{"formula": "D03 Fe3Be", "sg": "Fm-3m", "xc": "DFT-r2SCAN", "largest atomic moment [μB]": 2.81, "magnetisation [T]": 2.04, "size of the spin polarisation at Fermi level [%]": 49, "lead of parallel spins over the best other order [meV per magnetic atom]": 119.3}
{"formula": "RbGdTi2O6", "sg": "Cmc21", "xc": "DFT-r2SCAN", "largest atomic moment [μB]": 6.88, "magnetisation [T]": 0.00, "lead of parallel spins over the best other order [meV per magnetic atom]": -1}
{"formula": "Cu5NiGa2S8", "sg": "I-4m2", "xc": "DFT-r2SCAN", "largest atomic moment [μB]": 1.24, "magnetisation [T]": 0.00, "size of the spin polarisation at Fermi level [%]": 0.00, "lead of parallel spins over the best other order [meV per magnetic atom]": -24}
{"formula": "Fe3Zn", "sg": "Fm-3m", "xc": "DFT-r2SCAN", "largest atomic moment [μB]": 2.90, "magnetisation [T]": 1.90, "size of the spin polarisation at Fermi level [%]": 16, "lead of parallel spins over the best other order [meV per magnetic atom]": 123}
{"formula": "SrMnBiH", "sg": "P4/nmm", "xc": "DFT-HSE06", "largest atomic moment [μB]": 4.47, "magnetisation [T]": 0.00}
{"formula": "InMo(BO3)2", "sg": "R-3", "xc": "r²SCAN+U", "largest atomic moment [μB]": 1.83, "magnetisation [T]": 0.00, "lead of parallel spins over the best other order [meV per magnetic atom]": -1}
{"formula": "LiSc3O", "sg": "Pm-3m", "xc": "DFT-r2SCAN", "largest atomic moment [μB]": 0.14, "magnetisation [T]": 0.14, "size of the spin polarisation at Fermi level [%]": 46, "lead of parallel spins over the best other order [meV per magnetic atom]": 5}
{"formula": "YAg3Pd3O8", "sg": "R-3m", "xc": "r²SCAN+rVV10", "largest atomic moment [μB]": 0.22, "magnetisation [T]": 0.00, "size of the spin polarisation at Fermi level [%]": 0.00, "lead of parallel spins over the best other order [meV per magnetic atom]": -11}
{"formula": "Ba3ScGe", "sg": "P4/nmm", "xc": "DFT-r2SCAN", "largest atomic moment [μB]": 0.18, "magnetisation [T]": 0.00, "size of the spin polarisation at Fermi level [%]": 0.00}
{"formula": "CuAuWTe4", "sg": "P21/m", "xc": "DFT-r2SCAN", "largest atomic moment [μB]": 0.19, "magnetisation [T]": 0.00, "size of the spin polarisation at Fermi level [%]": 0.00, "lead of parallel spins over the best other order [meV per magnetic atom]": -9}
{"formula": "Cr16O23", "sg": "P2", "xc": "r²SCAN+U", "largest atomic moment [μB]": 2.52, "magnetisation [T]": 0.00, "lead of parallel spins over the best other order [meV per magnetic atom]": -60}
{"formula": "MnAg2", "sg": "Immm", "xc": "DFT-r2SCAN", "remark": "the magnetic order is undecided", "largest atomic moment [μB]": 4.20, "magnetisation [T]": 0.99, "size of the spin polarisation at Fermi level [%]": 22, "lead of parallel spins over the best other order [meV per magnetic atom]": 1}
{"formula": "HfCoSn", "sg": "P-62m", "xc": "DFT-r2SCAN", "largest atomic moment [μB]": 1.24, "magnetisation [T]": 0.00, "size of the spin polarisation at Fermi level [%]": 0.00, "lead of parallel spins over the best other order [meV per magnetic atom]": -73}
{"formula": "Ra2BaNiO4", "sg": "P4/nmm", "xc": "r²SCAN+U", "largest atomic moment [μB]": 1.63, "magnetisation [T]": 0.00, "lead of parallel spins over the best other order [meV per magnetic atom]": -10}
{"formula": "CaCuPt2O6", "sg": "C2/m", "xc": "r²SCAN+U", "remark": "the magnetic order is undecided", "largest atomic moment [μB]": 0.70, "magnetisation [T]": 0.00, "lead of parallel spins over the best other order [meV per magnetic atom]": 0.0}
{"formula": "PbGdFeTiO6", "sg": "P2_1", "xc": "DFT-r2SCAN", "largest atomic moment [μB]": 6.88, "magnetisation [T]": 0.00, "lead of parallel spins over the best other order [meV per magnetic atom]": -13}